First-principles data

Within LAK on r2SCAN geometries, an O atom (bonded to 2 Ga and 1 Zn; 3.39 Å from the defect) at interstitial H (charge -1; as H on metal; nearest metals Ga at 1.6 Å, Zn at 1.9 Å, Ga at 3.0 Å, Ga at 3.2 Å and Ga at 3.2 Å) in amorphous Ga-Zn oxide (Ga:Zn = 5:1) (remark: such values missed their lab check; a learned potential made the glass; usually not the lowest form at this charge) is found to have an electric quadrupole coupling constant C_Q of the O-17 nucleus of 5.48 MHz. Within HSE06 on r2SCAN geometries, an O atom (bonded to 2 In and 2 Zn; 3.25 Å from the defect) at interstitial H (charge -1; as H on metal; nearest metals Zn at 1.7 Å, In at 1.9 Å, Zn at 2.7 Å, Zn at 2.8 Å and Zn at 3.0 Å) in In-Zn-O in the amorphous phase (In:Zn at. ratio 1:5) (remark: such values missed their lab check; a learned potential made the glass; usually not the lowest form at this charge; includes a lasting rearrangement of the glass) is found to have an electric quadrupole coupling constant C_Q of the O-17 nucleus of 3.02 MHz. (CH3)3CNH2 on Ru(0001) with 1.3 cod nm⁻² preadsorbed (1.59 nm² cell, cod: 1,5-cyclooctadiene) was studied in RPBE//rev-vdW-DF2 (remark: the same calculation in rev-vdW-DF2 missed its lab check on clean surfaces; the clean surface's cell may differ in width), where its shift in adsorption energy vs. the clean surface (positive if weaker) equals 0.33 eV. Within DFT-r2SCAN, an O atom (bonded to 1 In and 2 Zn at 1.91 to 2.08 Å) in amorphous In-Zn oxide (In:Zn = 2:1) (defect-free, quenched sample 8) (remark: such values missed their lab check; a learned potential made the glass) is found to have an electric quadrupole coupling constant C_Q of the O-17 nucleus of 5.31 MHz and an EFG asymmetry parameter η of 0.31. Vacancy-assisted Ni migration in hexagonal HfB2 [#191] (substitutional on the Hf site, paired with V_Hf) was studied in PBEsol on r2SCAN geometries (remark: the same calculation in r2SCAN missed its lab check; may not be converged with the cell's size; a lower path may be missing), where its Q at fixed vacancy concentration equals 4.72 eV. Within r2SCAN+rVV10, polar orthorhombic (Pca21) HfO2 with Y on 6.25% of the cation sites and H on 3.12% of the anion sites (stress-free boundary conditions, one quasirandom Hf30Y2O62H2 simulation cell, whole-cell polarization switching that swaps polar and spacer layers) (remark: not checked against measurements) is found to have an energy of the polarization-reversed state with respect to the starting state, for a fixed dopant arrangement of 24.9 meV per formula unit and a half the switched polarization along c of 51.0 μC/cm2. Within DD-PBE0 on HSE06 geometries, S incorporated on the O sublattice in HfZrO4 [#7] (polar orthorhombic phase, Hf and Zr in alternate (001) planes, charge +3, spin 1/2, on the O site with 2 Hf and 1 Zr at a mean 2.11 Å, about C1 symmetry, nucleus: Hf with 6 O at 1.97 to 2.31 Å and 1 S at 2.51 Å, 2.51 Å from the atom with the most spin) (remark: this charge is never the stable one; the isotropic part lacks core polarization) is found to have an isotropic hyperfine coupling constant of ¹⁷⁷Hf of 89.7 MHz and an axial part (A∥ − A_iso)/2 of the ¹⁷⁷Hf hyperfine tensor of 13.9 MHz. Within DD-PBE0 on HSE06 geometries, As incorporated on the Si sublattice complexed with Cl incorporated on the C sublattice in 4H-SiC (4H polytype, charge -1, spin 1/2, on the hexagonal site of C and the hexagonal site of Si, about C1 symmetry, nucleus: Cl with 2 Si at 2.12 to 2.40 Å, part of the defect, 2.4 Å from the atom with the most spin) is found to have a quadrupolar coupling constant CQ of chlorine-35 of -23.7 MHz and a spin density integrated over the atom's Voronoi cell of 0.020 electrons. an extra Hf atom in amorphous Zr41Si11N48 (relaxed from the largest voids, mean over sites) was studied in PBEsol on r2SCAN geometries (remark: not checked against measurements; a learned potential made the glass; an estimate, as the glass settled further at some sites), where its E_sol vs. bulk Hf equals -1.15 eV. Rh incorporated on the Al sublattice in corundum (Al2O3) (charge +1, spin 1/2, about C1 symmetry, nucleus: Rh with 6 O at 1.94 to 1.98 Å, part of the defect and with the most spin) was studied in PBEsol on HSE06 geometries, where its spin density integrated over the atom's Voronoi cell equals 0.596 electrons. Within LAK on r2SCAN geometries, F-43m InSb containing 2.3×10²⁰ cm⁻³ of Se_Sb defects (1.56% of Sb sites) (neutral dopant repeated periodically, cell clamped at the dopant-free r2SCAN+rVV10 lattice, SO coupling ignored) (remark: the same calculation in HSE06 missed its lab check) is found to have a calculated dopant-induced band-gap change ΔEg between host-derived band edges of -0.077 eV. Within transition-state theory on r2SCAN+rVV10, the reaction B-C + CH3OH → B-OCH3 + H-C of one molecule with one B-C bond in amorphous SiBCN with 8% H (modelled as Si28B24N54C8H10) (at one 1.53 Å bond picked for a low transition state, with the attacked B bonded to 2 N and 1 C, and the leaving C to 2 B and 2 Si at angles of 86°, 113° and 129° to the bond) (remark: not checked against measurements; the glass is a bond-switching model; this glass's gap and easiest reactions may be those of defects; no tunnelling or back reaction) is found to have a log10 of the rate constant in s⁻¹ from the pre-reaction complex at 400 °C of 1.1, a base-10 logarithm of the per-bond reaction rate in s⁻¹ under equilibrium with the gas phase (p = 1 bar, T = 400 °C) of -3.8, a log10 of the rate constant in s⁻¹ from the pre-reaction complex at 900 °C of 5.5 and a base-10 logarithm of the per-bond reaction rate in s⁻¹ under equilibrium with the gas phase (p = 1 bar, T = 900 °C) of -0.4. an untwisted (0°) GaSe bilayer with AbbA BccB interlayer registry (under -2% biaxial strain, stacking listed bottom to top, anions in uppercase) was studied in optB86b-vdW (remark: not checked against measurements; sensitive to the choice of valence shells), where its vertical separation between the closest atomic planes of neighboring layers equals 3.250 Å. the reaction HfCp(NH)Cl2* → HfCpCl2* + NH* on Hf/N-terminated HfN(100) was studied in rev-vdW-DF2 (remark: this method missed its lab check), where its forward barrier Ea,fwd, referenced to the adsorbed reactant equals 1.56 eV. the aqueous oxidation of the Si-H bond of Si(SiH3)3-H (a cluster model of silicon) by H2O2 (1 further explicit water, etchant at 1 mol/L, multistep oxidation) was studied in ωB97M-V/SMD//B3LYP-D4 (remark: this method missed its lab check), where its Eel(reactant complex) − Eel(separated reactants) equals -18.7 kJ/mol, its electronic energy change from the separated reactants to the first transition state (forming the Si-O bond) equals 92.4 kJ/mol, its ΔEel(separated reactants → intermediate adduct) equals 89.0 kJ/mol, its TS2 electronic energy relative to separated reactants (H-O forms, Si-H breaks, O-O breaks) equals 111.5 kJ/mol and its E_elec(PC) rel. to isolated reactants equals -431.9 kJ/mol. Within CCSD(T) with measured sublimation enthalpies and rev-vdW-DF2's formation energy of the solid, the reaction WBr5(g) + 13/4 SiH2Cl2(g) → WSi2(s) + 5/4 SiBr4(g) + 13/2 HCl(g), per WBr5 consumed is found to have a heat of reaction at 298 K (ΔH) of 0.09 eV. Pd on Al's site in Ga7AlAs8 [F-43m] (an ordered alloy) was studied in DFT-r2SCAN (remark: the spin is unsure; a lower state may be missing), where its no. of unpaired electrons for defect charge -2 equals 1 and its μ_Pd in the PAW sphere at defect charge state q = -2 equals 0.35 Bohr magnetons. Within DFT-r2SCAN, an ordered alloy with Si on 1 of 16 Ge sites in Ge [Fd-3m] (neutral Ge15Si cell of symmetry R3m, in tension along [111], other stresses relaxed) is found to have a transverse strain along [1-10] at 1% tensile strain of -0.2 %, a transverse strain along [1-10] at 2.5% tensile strain of -0.4 %, a transverse strain along [1-10] at 5% tensile strain of -0.6 %, a transverse strain along [1-10] at 7.5% tensile strain of -0.8 %, a transverse strain along [1-10] at 10% tensile strain of -1.0 % and a transverse strain along [1-10] at 12.5% tensile strain of -1.1 %. F-43m AlAs containing 3.4×10²⁰ cm⁻³ of C_Al defects (1.56% of Al sites) (without spin-orbit coupling, periodic arrangement of neutral dopant atoms, undoped bulk r2SCAN cell dimensions) was studied in TASK on r2SCAN geometries (remark: not checked against measurements; one dopant per cell can't show mixed charge states), where its number of mobile carriers per dopant in the bands of the host equals 0.00. CH3 adsorbed on Al/Cu-terminated η2-CuAl (001) (b < c < a axis convention) was studied in rev-vdW-DF2, where its shortest C-Al distance (adsorbate C, surface Al) equals 1.99 Å and its intra-adsorbate C–H bond length equals 1.10 Å. the V(001)/P4mm-PbZr0.5Ti0.5O3(001)/V(001) junction in short circuit (17 cation planes thick, ending in (Zr,Ti)O2, ordered alloy, bcc V strained to fit the film, abrupt single-domain model) was studied in spin-polarized r2SCAN+rVV10 on geometries relaxed without spin (remark: the same calculation in r2SCAN+rVV10 missed its lab check; the electrode is strained by up to 5.3%; carriers spilled into the film in r2SCAN+rVV10, so barriers and fields reflect a pinned band edge, not the interface; electrons in the film probably pin an interface's barrier; includes any change in the interface's bonding), where its change in electron barrier height on polarisation reversal (pointing away from the electrode minus towards it) equals 0.27 eV. An O atom (bonded to 1 In, 1 Ga and 1 Zn at 1.80 to 2.10 Å) in amorphous oxide with a metal composition of In:Ga:Zn = 2:1:2 (quenched sample no. 5, free of defects) was studied in HSE06 on r2SCAN geometries (remark: such values missed their lab check; a learned potential made the glass; the sign means little, as η is near 1), where its electric quadrupole coupling constant C_Q of the O-17 nucleus equals -3.60 MHz. a perovskite BaTiO3 supercell of 8 formula units with 1 Ba replaced by La and another 1 by Li (most stable configuration found, fully relaxed, P4mm symmetry, pseudocubic a ≤ b ≤ c) was studied in r2SCAN+rVV10 (remark: this method missed its lab check; the cell is polar, so this may be a frozen ferroelectric's response), where its frequency of the a-polarised soft phonon equals 33 cm^-1, its b-axis soft-mode frequency equals 33 cm^-1, its soft TO mode frequency for E ∥ c equals 79 cm^-1, its relative contribution of the soft mode to the lattice dielectric constant along a equals 0.94, its soft-mode fraction of the ionic dielectric tensor component ε_ion,bb equals 0.94 and its relative weight of the soft mode in the phonon part of the permittivity (E ∥ c) equals 0.21. the gas-phase reaction Ta(CH3O)2(NH2)3 + NH3 → Ta(CH3O)(NH2)4 + CH3OH was studied in PBE0-D3(BJ)//ωB97X-D3(BJ) (remark: the same calculation in ωB97M-V missed its lab check on activation energies; the saddle lies below the separated products), where its enthalpy of activation at 298 K (singlet pathway, from separated reactants) equals 38.8 kJ/mol. Vacancy-assisted Y migration in orthorhombic Ni2Si [#62] (Ni sublattice, paired with V_Ni, lattice parameters b < a < c) was studied in optB86b-vdW on r2SCAN geometries (remark: the same calculation in r2SCAN missed its lab check; an upper bound), where its Q at fixed vacancy concentration equals 1.01 eV. Ni on Al's site in Al4Sb3As [P-43m] (an ordered alloy) was studied in r2SCAN+rVV10 (remark: this charge state isn't settled), where its Q_Bader(Ni), q = +1 equals 0.09 e and its Q_Bader(Ni), q = 0 equals 0.17 e. the aqueous cleavage of the Si-O bond of Si(OSi(OH)3)F2-OSi(OH)3 (a cluster model of SiO2) by water (helped by H3PO4) (3 further explicit waters, etchant at 1 mol/L, associative path) was studied in PBE0-D3(BJ)/SMD//B3LYP-D4 (remark: this method missed its lab check; the change with temperature is unreliable), where its log10 of the per-bond transition state theory rate in s⁻¹ at 80 °C in 1 M etchant equals 4.4 and its log10 of the per-bond transition state theory rate in s⁻¹ at 160 °C in 1 M etchant equals 3.7. SiH3N(CH3)2(ads) → SiH2N(CH3)2(ads) + H(ads) on TiSi2(111) (C54 phase, Si termination, I precoverage 5.9 nm⁻²) (surface cell area 1.36 nm²) was studied in RPBE//rev-vdW-DF2 (remark: the layer has a lower arrangement that the search missed; the saddle has no imaginary mode on a rigid slab; the surface itself rearranges; it binds differently on the clean surface), where its change in transition-state energy from the clean surface, with both energies relative to the gas equals 2.30 eV. A Ga atom (neighbours O at 1.88, 1.90, 1.91 and 2.03 Å; H at 1.67 Å; nearest metal In at 2.94 Å; 1.67 Å from the defect) at an O vacancy with one H 2.1 Å away (charge -1; as H on metal; the missing O was bonded to 1 In and 2 Ga; the metals nearest to the vacant site are Ga at 1.4 Å, In at 1.7 Å, Ga at 2.5 Å, Ga at 3.4 Å and Ga at 3.4 Å) in amorphous In-Ga oxide (In:Ga = 1:1) was studied in HSE06 ΔSCF on r2SCAN geometries (remark: not checked against measurements; a learned potential made the glass; the structure isn't a minimum in HSE06; metals trap two of the electrons, and in HSE06 such forms are almost never as stable as charge +1; without the cell's charged background, about 0.2 eV higher per unit of positive charge), where its Ga 2p XPS binding energy shift vs. the mean over Ga atoms in the defect-free film equals -0.64 eV. Within DFT-r2SCAN, a Ga atom (bonded to 4 O at 1.82 to 1.91 Å) in amorphous oxide with a metal composition of In:Ga:Zn = 10:1:1 (quenched sample no. 5, free of defects) (remark: such values missed their lab check; a learned potential made the glass) is found to have a ⁷¹Ga NMR quadrupolar coupling parameter C_Q of 18.6 MHz and an EFG asymmetry parameter η of 0.89. An O atom (bonded to 1 In, 1 Ga and 2 Zn; to 1 In and 2 Zn without the defect; 2.49 Å from the defect) at an O vacancy with one H 4.8 Å away (charge -1; as H on metal; the missing O was bonded to 1 In and 2 Zn; the metals nearest to the vacant site are In at 1.4 Å, Zn at 2.0 Å, Zn at 2.5 Å, Zn at 3.1 Å and Zn at 3.3 Å) in amorphous In-Ga-Zn oxide (In:Ga:Zn = 1:1:2) was studied in HSE06 on r2SCAN geometries (remark: such values missed their lab check; a learned potential made the glass; metals trap two of the electrons, and in HSE06 such forms are almost never as stable as charge +1), where its electric quadrupole coupling constant C_Q of the O-17 nucleus equals -1.64 MHz. Within DFT-r2SCAN, Nb migration by the vacancy mechanism in NiAl [Pm-3m] (on Ni's site, paired with a vacancy of Ni) (remark: not checked against measurements) is found to have a solute–vacancy binding energy (positive = attractive) of 0.18 eV.